Simulation summary

| Compound | Case | Functional | Mean length of its Ge-Ge bonds to the surface (before the kick) [Å] | Ge-S bond length within the group (before the kick) [Å] | S-H bond length within the group (before the kick) [Å] | sum of Bader charges over the group's atoms prior to recoil [e] |
|---|---|---|---|---|---|---|
| Ge(100)-(2×1), with one SH and one H on each dimer, and every SH on the same side of the row | recoil ejection of Ge(SH) from the surface, kick along the outward normal to the group Ge(SH) as a whole, which has 3 Ge-Ge bonds to the surface and whose Ge lies 2.38 Å below the highest atom, 1.28 nm² cell at 0 K | r2SCAN | 2.48 | 2.24 | 1.35 | -0.01 |